First-principles data

## CaCdO2 [P4/mmm]
r²SCAN results
frequency of the lowest Γ-point optical mode (negative values denote imaginary frequencies): 136.5 cm-1

## KAgC₂ [P4/mmm]
HSE06 results
frequency of the lowest Γ-point optical mode (negative values denote imaginary frequencies): 66.75 cm-1

## HfNbC₂ [R3m], keeping the TiNbC₂ lattice
PET-OMat-S (machine-learned potential) results
frequency of the lowest Γ-point optical mode (negative values denote imaginary frequencies): 169.0 cm-1

## CaGe2O5 [P-1], +2% biaxial strain in the (100) plane, other dimensions held
r²SCAN results
frequency of the lowest Γ-point optical mode (negative values denote imaginary frequencies): 95.53 cm-1

## Ti₂MoPt [Fm3̄m], keeping the Hf₂MoPt lattice
r²SCAN results
frequency of the lowest Γ-point optical mode (negative values denote imaginary frequencies): 119.6 cm-1

## ZrNi₆Al [P4/mmm], ε_biax = -1.5% in the (110) plane
EAM (force field) results
frequency of the lowest Γ-point optical mode (negative values denote imaginary frequencies): 116.6 cm-1

## HfCuGaAl [Pmmm]
PBEsol results
frequency of the lowest Γ-point optical mode (negative values denote imaginary frequencies): 103.7 cm-1
e-ph coupling constant: 0.274
electronic mean free path at T = 300 K: 11.79 nm

## WSi [P2₁3]
HSE12s results
frequency of the lowest Γ-point optical mode (negative values denote imaginary frequencies): 69.19 cm-1

## AsOF [Pna2₁], uniaxially strained by +1% along [001]
r²SCAN+D3(BJ) results
frequency of the lowest Γ-point optical mode (negative values denote imaginary frequencies): 52.20 cm-1

## In₃Al₂P₄Sb [R3m]
PET-MAD-S 1.6 (machine-learned potential) results
frequency of the lowest Γ-point optical mode (negative values denote imaginary frequencies): 38.41 cm-1
lattice thermal conductivity at 300 K, averaged over x, y and z: 27.16 W m-1 K-1
basal-plane (⊥ c) lattice thermal conductivity at T = 300 K: 30.83 W m-1 K-1
lattice thermal conductivity parallel to c (300 K): 19.83 W m-1 K-1
isotopically pure lattice thermal conductivity κ_pure at 300 K, averaged over x, y and z: 27.39 W m-1 K-1

## CsRb₂Au₃As₂ [R3̄m]
PBEsol results
frequency of the lowest Γ-point optical mode (negative values denote imaginary frequencies): 42.83 cm-1

## zinc aluminum telluride (ZnAl₂Te₄) [Fd3̄m]
PBEsol results
frequency of the lowest Γ-point optical mode (negative values denote imaginary frequencies): 55.48 cm-1
lattice thermal conductivity at 300 K, averaged over x, y and z: 5.191 W m-1 K-1
isotopically pure lattice thermal conductivity κ_pure at 300 K, averaged over x, y and z: 5.281 W m-1 K-1

## CsRbBi₂S₄ [C2], applied [100]–[010] shear of +1.2%
PET-OMat-S (machine-learned potential) results
frequency of the lowest Γ-point optical mode (negative values denote imaginary frequencies): 35.28 cm-1

## 3R-molybdenum diselenide [R3m], uniaxially strained by -1% along [112̄0]
GFN1-xTB (tight binding) results
remark: doubtful: it relaxed to a cell whose proportions differ from the given one's by over 8%
frequency of the lowest Γ-point optical mode (negative values denote imaginary frequencies): 131.0 cm-1

## LiZn₂GaS₄ [I4̄2m]
PBEsol results
frequency of the lowest Γ-point optical mode (negative values denote imaginary frequencies): 98.66 cm-1
relative permittivity ε_r (electronic contribution, averaged over directions): 5.603
zero-frequency electronic refractive index (directional average): 2.367
birefringence n_∥ − n_⊥ relative to the optic axis: 0.030

## Al3BP3Sb [Pmm2]
PET-OMat-S (machine-learned potential) results
frequency of the lowest Γ-point optical mode (negative values denote imaginary frequencies): 43.30 cm-1